kesterite-type Li2CuPS4 was studied in derived from HSE06, and from the study of self-trapping (r2SCAN, with the carrier's self-interaction removed), with any spin-orbit correction, where its calculated band gap, with any spin-orbit shift, less the depth of the self-trapped hole's level equals 3.12 eV. Within derived from HSE06, and from the study of self-trapping (r2SCAN, with the carrier's self-interaction removed), with any spin-orbit correction, wolframite-type scandium tantalate (P2/c) is found to have a calculated band gap, with any spin-orbit shift, less the depth of the self-trapped hole's level of 4.07 eV. Within derived from HSE06, and from the study of self-trapping (r2SCAN+rVV10, with the carrier's self-interaction removed), with any spin-orbit correction, C12N2F10 (C2/c) is found to have a calculated band gap, with any spin-orbit shift, less the depth of the self-trapped hole's level of 1.43 eV. monoclinic hafnia (P21/c) was studied in derived from HSE06, and from the study of self-trapping (r2SCAN, with the carrier's self-interaction removed), with any spin-orbit correction, where its calculated band gap, with any spin-orbit shift, less the depth of the self-trapped hole's level equals 4.38 eV.